First-principles data

KLiS [P4/nmm, #129]
functional: r2SCAN meta-GGA
elastic constant C11: 61.7 GPa
elastic constant C12: 12.8 GPa
elastic constant C13: 20.1 GPa
elastic constant C33: 47.1 GPa
elastic constant C44: 15.4 GPa
elastic constant C66: 28.9 GPa

Ti2Pd4Au3 [C2/m, #12]
functional: r2SCAN meta-GGA
elastic constant C44: 92.7 GPa
elastic constant C55: 57.2 GPa
elastic constant C66: 87.9 GPa
elastic constant C15: 14.5 GPa
elastic constant C25: 3.0 GPa
elastic constant C35: -21.9 GPa

Ti5Si2Sb [I4/mcm, #140]
functional: r2SCAN meta-GGA
elastic constant C11: 291 GPa
elastic constant C12: 62.5 GPa
elastic constant C13: 84.0 GPa
elastic constant C33: 206 GPa
elastic constant C44: 85.2 GPa
elastic constant C66: 90.4 GPa

Pd2Sc2O7 [Fd-3m]
functional: r2SCAN meta-GGA
elastic constant C11: 381 GPa
elastic constant C12: 135 GPa
elastic constant C44: 106 GPa

Zr6RhZn [R-3, #148]
functional: r2SCAN meta-GGA
elastic constant C15: -9.9 GPa

Zr7In3 [C2/m, #12]
functional: r2SCAN meta-GGA
elastic constant C44: 62.0 GPa
elastic constant C55: 27.0 GPa
elastic constant C66: 60.0 GPa
elastic constant C15: 15.0 GPa
elastic constant C25: -2.3 GPa
elastic constant C35: -12.9 GPa

K4PbPu3O12 [Im-3m]
functional: r2SCAN meta-GGA
elastic constant C11: 215 GPa
elastic constant C12: 41.7 GPa
elastic constant C44: 28.9 GPa

CaWF5 [C2/c]
functional: r2SCAN+U
elastic constant C11: 155 GPa
elastic constant C12: 15.3 GPa
elastic constant C13: 56.3 GPa
elastic constant C22: 151 GPa
elastic constant C23: 55.7 GPa
elastic constant C33: 106 GPa

Y3FeGa3Sn2 [P-62m, #189]
functional: r2SCAN meta-GGA
elastic constant C11: 108 GPa
elastic constant C12: 51.9 GPa
elastic constant C13: 48.7 GPa
elastic constant C33: 151 GPa
elastic constant C44: 64.7 GPa

CrB-type SrSi [Cmcm, #63]
functional: r2SCAN meta-GGA
elastic constant C44: 27.8 GPa
elastic constant C55: 49.4 GPa
elastic constant C66: 31.4 GPa

C12H18MnO14S2 [P-1]
functional: r2SCAN+U+rVV10
elastic constant C44: 11.2 GPa
elastic constant C55: 16.3 GPa
elastic constant C66: 13.2 GPa
elastic constant C14: 3.9 GPa
elastic constant C15: -3.0 GPa
elastic constant C16: 10.9 GPa

C12H8N2O4Zn [Fdd2, #43]
functional: r2SCAN+rVV10
elastic constant C11: 53.5 GPa
elastic constant C12: 6.6 GPa
elastic constant C13: 24.7 GPa
elastic constant C22: 19.0 GPa
elastic constant C23: 8.1 GPa
elastic constant C33: 20.3 GPa

Cu2In2SeS3 [C2]
functional: r2SCAN meta-GGA
elastic constant C11: 108 GPa
elastic constant C12: 60.1 GPa
elastic constant C13: 45.6 GPa
elastic constant C22: 90.7 GPa
elastic constant C23: 59.8 GPa
elastic constant C33: 103 GPa

Ca2PtScO6 [P2_1/c, #14]
functional: r2SCAN meta-GGA
elastic constant C44: 84.3 GPa
elastic constant C55: 64.7 GPa
elastic constant C66: 87.9 GPa
elastic constant C15: -3.1 GPa
elastic constant C25: -1.8 GPa
elastic constant C35: 4.6 GPa

Zr2Ni2AlSb [I-42d, #122]
functional: r2SCAN meta-GGA
elastic constant C11: 258 GPa
elastic constant C12: 71.9 GPa
elastic constant C13: 70.5 GPa
elastic constant C33: 251 GPa
elastic constant C44: 74.5 GPa
elastic constant C66: 74.8 GPa

Sr2TiPd3As4 [P-4m2, #115]
functional: r2SCAN meta-GGA
elastic constant C11: 136 GPa
elastic constant C12: 53.4 GPa
elastic constant C13: 76.5 GPa
elastic constant C33: 127 GPa
elastic constant C44: 32.4 GPa
elastic constant C66: 27.3 GPa